Sr3Mg2In9 in C2/m, Si substituting for In (8-fold site), 1 in 18 | r²SCAN | unit-cell edge length a 15.17 Å | length of lattice vector b 10.99 Å | c lattice constant 4.815 Å | mean distance between the dopant and its 8 nearest neighbours 3.085 Å | relative change in mean atomic volume -1.277 %
Rh2CdO4 in I41/amd, Ir(Rh) defect, 1 out of 8 | SCAN | calculated widest band gap in the vicinity of the Fermi level 1.012 eV | calculated occupied-unoccupied gap 1.012 eV
Al2Sr3Ge4 in C2/m, Hg(Al) defect, 1 out of 6 | optB88-vdW (remark: doubtful: it includes the strain energy of another functional's geometry) | energy of substitution 0.68 eV
AgNi2Co2Nb in Imm2 | PBEsol+DMFT | largest long-lived d-shell local moment in the paramagnetic state 0.394 μB | largest equal-time local magnetic moment of any d shell 1.761 μB | mass enhancement m*/m 1.624
InAlAsSb in Pmmn, (100) surface, 17.5 Å film | GAM | calculated bandgap 0.00 eV
MoW2N3 in P-6m2, N(i)^{×} defect, calculated in a cell of 24 atoms | WC | average DOS within approximately ±0.4 eV of the Fermi level 0.402 states/eV per atom
NbPt12Al3 in P4/mmm, neutral Al vacancy (site 2 of 2), 32-atom cell | HSE06 | average DOS within approximately ±0.4 eV of the Fermi level 0.458 states/eV per atom
ZnTe (100) in Pmmn, t_film = 8.6 Å | r²SCAN | mean distance to the closest neighbouring atom 2.604 Å | distance between the top and bottom atomic planes of the slab 6.931 Å | minimum interatomic distance 2.586 Å